With r²SCAN, we obtain for Te solute at the Σ9(221)[11̄0] STGB in fcc Ag (on an Ag site at a distance of 1.8 Å from the grain boundary plane, 1 solute atom per 0.76 nm² of boundary) (remark: this method missed its lab check) a segregation energy from a substitutional site in bulk Ag (negative if bound) of -0.25 eV.